First-principles data

We ran PBEsol+U on the (11-20) facet of Cu1 O1 S1 Zn1 (P3m1, #156) (10.0 Å film) and found that its theoretical band-gap energy is 0.00 eV.
We ran r2SCAN+D3(BJ) on a 2D sheet of S10 Sn4 Zr1 (C2/m, #12) (1 layer) and found that its hole eff. mass (directional harmonic avg.) is 0.387 m0.
When Si-site Ga (next to 10 Ni) in Co1 Ge2 Ni7 Si2 (Pm, #6) (1 in 4) is calculated with MACE-MPA-0 (machine-learned potential), the substitution energy is 0.59 eV.
We ran r²SCAN on Ti-site vanadium in Hf1 Se4 Ti1 (P2/m, #10) (1 in 4) and found that its DOS near EF (about ±0.4 eV) is 0.237 states/eV per atom, its spin polarisation near the Fermi level is 42.89 %, its total magnetization of the cell is 1.47 Bohr magnetons and its largest atomic spin magnetic moment is 1.610 Bohr magnetons.
We ran PBEsol+DMFT on V substituting for W in hR24-WB3 (R-3m) (12.5% V) and found that its largest long-lived d-shell local moment in the paramagnetic state is 0.101 Bohr magnetons and its max. instantaneous d moment is 1.743 Bohr magnetons.
We ran HSE on a neutral Mo-on-Te antisite (next to 3 Mo) in Mo3 S4 Te4 W1 (Pmm2, #25) (24-atom cell, from the pure elements) (remark: doubtful: it includes the strain energy of another functional's geometry) and found that its formation energy is 4.48 eV.
When As5 B1 Ga2 In2 (Cm, #8) is calculated with GGA-PBEsol, the ΔHf is -0.09 eV per atom.
We ran r²SCAN on TiNi2CuAl2 (Amm2) and found that its cell length a is 2.781 Å, its b-axis lattice constant is 4.221 Å and its cell length c is 12.93 Å.
We ran r²SCAN on the (311) surface of Pu3Ga (Pm-3m) (6.7 Å film) (remark: not the ground state) and found that its net magnetization is 4.57 Bohr magnetons per atom.
We ran HSE on the (001) surface of NaIn2I3 (Immm) (21.5 Å film) and found that its electron affinity (EA) is 3.04 eV.
When a 2D sheet of Pt3 S2 Se6 V1 (Pm, #6) (1 layer) is calculated with HSE12s, the largest atomic spin magnetic moment is 1.393 Bohr magnetons.
We ran MACE-MPA-0 (machine-learned potential) on Si-site As (10-fold site) in moly disilicide (MoSi2) (Pnma, #62) (1 in 16) and found that its substitution energy is 0.79 eV.